First-principles data

AlCl adsorbed on the Mo(321) surface by detailed balance with unit sticking on rev-vdW-DF2 (remark: this method missed its lab check on binding energies) → log10 of the rate constant for desorption in s⁻¹ at 200 °C -21.6, log10 of the rate constant for desorption in s⁻¹ at 300 °C -15.0, log10 of the rate constant for desorption in s⁻¹ at 400 °C -10.4